First-principles data

Formula & Symmetry & Case & Functional & Remark & Result & measured \\
\hline
HfS2Se2Sn & - & two-dimensional crystal, +1.6% equibiaxial in-plane strain & vdW-DF-C09 & - & theoretical band gap 0.00 eV & - \\
Mg3SeTe2 & Imm2, No. 44 & +0.75% biaxial strain parallel to (010) & r²SCAN & - & length of lattice vector a 4.479 Å; lattice parameter b 13.27 Å; length of lattice vector c 6.314 Å; D_calc 3.603 g/cc; mean NN distance 2.661 Å; shortest Te–neighbor distance in the first coordination shell 2.789 Å & - \\
Ge3NbSi3Ta2 & C2, No. 5 & uniaxial [100] strain of +0.5% & GGA-PBEsol & - & theoretical band gap 0.00 eV & - \\
SrRuO3 & I4/mcm & - & GGA-PBE & - & length of lattice vector a 5.556 Å; length of lattice vector c 8.033 Å; D_calc 6.339 g/cc; mean NN distance 2.114 Å; shortest O–neighbor distance in the first coordination shell 2.000 Å; d_max from O to its first coordination shell 2.008 Å & SrRuO3 (orthorhombic, Pnma): density = 6.484 g/cm³ \\
AgCuZn2 & P4/mmm & +4.5% uniaxial strain along [110] & GGA-PBE & - & DOS near E_F (about ±0.2 eV) 0.254 states/eV per atom; average Fermi velocity 12.65 10⁵ m/s; strain-induced change in total energy 5.670 meV/atom; uniaxial stress (tension positive) 3.046 GPa & - \\
CuO2Sn & - & two-dimensional crystal & GGA-PBE & doubtful & work function φ 5.12 eV & - \\
CoFe2Mn2 & Cm, No. 8 & +2.4% biaxial strain parallel to (001) & optB88-vdW & doubtful & DOS near E_F (about ±0.2 eV) 1.519 states/eV per atom; DOS spin polarization near E_F -9.77 %; largest on-site spin moment 1.286 μ_B & - \\
8H-ZnS & P63mc & - & HSE06@PBE & - & theoretical band gap 3.40 eV & band gap = 3.83 eV (8H) \\
Al2O6PbSi & P-3m1, No. 164 & - & PBE+D3(BJ) & - & D_calc 5.570 g/cc; mean NN distance 1.867 Å; length of lattice vector a 3.000 Å; length of lattice vector c 14.73 Å; average distance from the Si site to its 6 nearest neighbors 1.919 Å & - \\
CrInO3 & Pna21, No. 33 & AFM stacking of FM (010) layers & TPSS & - & net magnetization 0.00 μB per atom & - \\
Ir4SiGe & P-6m2 & - & revPBE & doubtful: it includes the strain energy of another functional's geometry & enthalpy of formation -0.11 eV atom⁻¹ & - \\
Bi2CaSn & P4/mmm, No. 123 & - & LAK & - & DOS near E_F (about ±0.2 eV) 0.487 states/eV per atom & - \\